DFT results

[PBE] ordered Mg0.75Zn0.25O (R-3m, no. 166): unit-cell parameter a = 3.025 Å, c-axis length = 29.57 Å, mass density = 4.301 g/cm3, mean nearest-neighbour (NN) spacing = 2.129 Å, minimum Zn–neighbor distance d_min = 2.165 Å
[HSE06] ordered Zn0.5Hg0.5Se0.5Te0.5 (P3m1, no. 156), lattice parameters set to CdHgSeTe values: calculated energy band gap = 0.39 eV
[PBEsol] NiAl6 (R-3m), -3.6% biaxial strain in the (0001) plane: volume per atom = 14.4 Å^3/atom
[PBE] ZrTi2N3 (Immm, no. 71): D(E) averaged from about 0.2 eV below to about 0.2 eV above E_F = 0.424 states/eV per atom
[PET-OMAD-S (machine-learned potential)] SnSi3 (R-3m), on the lattice of GeSi3 (remark: without LO-TO splitting): highest-frequency Γ mode without LO–TO splitting = 559 1/cm
[PBEsol] GaAlO3 (Pmn21, no. 31), -0.5% biaxial strain parallel to (001): CBM effective mass = 0.39 m₀
[PBE+U] CsRb2MnF6 (P-1, no. 2): E_f = -2.96 eV atom⁻¹
[PBE] InCuSnBi (P3m1, no. 156): mass density = 8.034 g/cm3, mean nearest-neighbour (NN) spacing = 2.821 Å, unit-cell parameter a = 4.541 Å, c-axis length = 5.858 Å, In-site bond length averaged over the 8 nearest neighbours = 3.139 Å